Calculated properties

[r²SCAN] cubic FePd6Au(110) slab [Fm-3m, #225]: surface energy per unit area = 1.6 J/m²
[r²SCAN] tetragonal SrCu4Au8(101) slab [I4/mmm, #139]: surface energy per unit area = 1.1 J/m²
[r²SCAN] orthorhombic MgNiAl4(101) slab [Pmma, #51], nonmagnetic calculation: surface energy per unit area = 1.1 J/m²
[r²SCAN] orthorhombic Y2MnSbO7(011) slab [Imma, #74] (remark: may be polar): surface energy per unit area = 0.9 J/m²
[GGA-PBEsol] tetragonal LaOsGe3(112) slab [I4mm, #107]: surface energy per unit area = 1.4 J/m²
[r²SCAN] Dy5Zn3 [I4/mcm], (001) surface: surface energy per unit area = 1.2 J/m²
[r²SCAN+rVV10] monoclinic Ba2MgBr6(10-2) slab [P2_1/c, #14]: surface energy per unit area = 0.3 J/m²
[r²SCAN+rVV10] tetragonal Tl2MnCl4(110) slab [I4/mmm, #139]: surface energy per unit area = 0.3 J/m²
[r²SCAN+rVV10] Cs6OBr4 [R-3c], (10-11) surface: surface energy per unit area = 0.2 J/m²
[r²SCAN+rVV10] tetragonal Hf2NbGe2(221) slab [P4/mbm, #127]: surface energy per unit area = 2.3 J/m²
[r²SCAN] monoclinic Ba4PdSn11O16(10-1) slab [Pm, #6] (remark: perhaps lowered by a distortion): surface energy per unit area = 0.4 J/m²
[r²SCAN] tetragonal BaZnBi2(114) slab [I4/mmm, #139]: surface energy per unit area = 0.5 J/m²
[r²SCAN+rVV10] rhombohedral magnesium zirconate (MgZrO3) [R-3, #148], (0001)-oriented surface: surface energy per unit area = 1.2 J/m²
[r²SCAN] rhombohedral Ti5Al2C2N(10-11) slab [R-3m, #166]: surface energy per unit area = 2.2 J/m²
[r²SCAN] NiAuIn [Imma], (010) surface, no spin: surface energy per unit area = 1.2 J/m²
[r²SCAN+rVV10] tetragonal Ce2CoSb4(101) slab [P-4m2, #115]: surface energy per unit area = 1.0 J/m²
[r²SCAN] orthorhombic LuPdGa2(170) slab [Cmcm, #63]: surface energy per unit area = 1.5 J/m²
[r²SCAN+rVV10] Pb2CdBr6 [P-3], (0001) surface: surface energy per unit area = 0.1 J/m²
[r²SCAN] hexagonal Cu6AuGe(10-10) slab [P-6m2, #187]: surface energy per unit area = 1.1 J/m²
[r²SCAN] hexagonal ZrTiAl(10-11) slab [P6_3/mmc, #194]: surface energy per unit area = 1.9 J/m²
[r²SCAN] one-dimensional long-period superstructure PdCu3(101) slab [P4/mmm, #123]: surface energy per unit area = 1.8 J/m²
[r²SCAN] monoclinic Tb3GaS2(131) slab [C2/m, #12]: surface energy per unit area = 0.8 J/m²
[r²SCAN] orthorhombic Ba2La2Se5(010) slab [Cmce, #64]: surface energy per unit area = 0.6 J/m²
[r²SCAN] calcium ferrite-type CaAl2O4 [Pnma], (001) surface: surface energy per unit area = 1.7 J/m²
[r²SCAN] triclinic Hg3Cd8CrTe12(100) slab [P1, #1]: surface energy per unit area = 0.3 J/m²
[r²SCAN] hexagonal Zr5Bi(21-31) slab [P-62m, #189]: surface energy per unit area = 1.4 J/m²
[r²SCAN+U] monoclinic Ba2Mn(AsO4)2(001) slab [P2_1/c, #14]: surface energy per unit area = 0.6 J/m²
[r²SCAN] rhombohedral Sc3Rh4Zn(11-23) slab [R-3m, #166]: surface energy per unit area = 2.0 J/m²
[r²SCAN+rVV10] orthorhombic Ag2SnTeSe2(101) slab [Cmc2_1, #36]: surface energy per unit area = 0.4 J/m²
[r²SCAN+rVV10] monoclinic Ag2HgSnTe3S(001) slab [Cm, #8]: surface energy per unit area = 0.3 J/m²
[r²SCAN] triclinic Mg8Cd7ZnTe4Se12(012) slab [P1, #1]: surface energy per unit area = 0.4 J/m²
[r²SCAN] Co8AuGe8Te7 [P1], (001) surface: surface energy per unit area = 0.6 J/m²